DFT results

Q: What does r²SCAN+D3(BJ) give for NaHTe (space group P4/nmm)?
A: The optical absorption threshold at 10 per micron is 4.087 eV, the reflectance at 589 nm is 13.25 %, the refractive index at a wavelength of 589 nm is 2.145, the optical extinction coefficient at a wavelength of 589 nm is 0.000, the refractive index at a wavelength of 193 nm is 1.474 and the optical extinction coefficient at a wavelength of 193 nm is 2.167.